Simulation summary

Q: What does HSE give for a complex of a F-for-C substitution and a vanadium-for-Si substitution in 4H-silicon carbide [P6_3mc] (4H polytype, charge +2, spin 1, on the hexagonal site of C and the quasi-cubic site of Si, about C1 symmetry, nucleus: C with 3 Si at 1.86 to 1.87 Å and 1 V at 2.03 Å, 2.03 Å from the atom with the most spin)?
A: The principal ¹³C hyperfine value (smallest in size) is -14.6 MHz, the principal ¹³C hyperfine value (middle in size) is -14.9 MHz, the principal ¹³C hyperfine value (largest in size) is -16.1 MHz and the core-polarization part of the isotropic ¹³C hyperfine coupling is 2.02 MHz.